Simulation summary

We ran rev-vdW-DF2//r2SCAN+rVV10 on the reaction [C2H3O2]* + HfCp2Me2 → Me* + [C2H3O2]Hf(C5H5)2Me (HfCp2Me2 = bis(cyclopentadienyl)dimethylhafnium) at a full inhibitor layer of acetic acid (bound by AcOH + OH* → C2H3O2* + H2O; 3.4 per nm²) on amorphous SiO2 surface with an OH density of 4.1 nm⁻² (in-plane cell area 1.45 nm²) (remark: not checked against measurements; a higher saddle may lie on the way; an unconfirmed saddle; one patch of a glass that a learned potential made; the slab has a lower form) and found that its transition-state energy (relative to the separated reactants) is 0.33 eV and its activation barrier (from the adsorbed state) is 1.03 eV. We ran LAK on r2SCAN geometries on an O atom (bonded to 2 Ga and 1 Zn; to 1 In, 2 Ga and 1 Zn without the defect; 2.80 Å from the defect) at an O vacancy (charge 0; the missing O was bonded to 1 In, 1 Ga and 1 Zn; nearest metals In at 1.6 Å, Ga at 1.6 Å, Zn at 2.7 Å, Zn at 3.1 Å and Ga at 3.4 Å) in amorphous InGaZnO4 (remark: such values missed their lab check; a learned potential made the glass) and found that its quadrupole coupling C_Q of ¹⁷O is -3.63 MHz. When an ordered monolayer of the alcohol C10H5F17O (R-OH → RO* + H*, R = 1H,1H,2H,2H-perfluorodecyl, H* on a surface anion) on HfO2(-111) (monoclinic, clean surface) (packing density 3.44 molecules/nm², 3 per supercell) is calculated with optB88-vdW on rev-vdW-DF2 geometries (remark: not checked against measurements; protons moved, so the layer isn't quite the equation's product), the reaction energy per molecule (from the uncoated surface and the gas, negative if favourable) is -2.65 eV.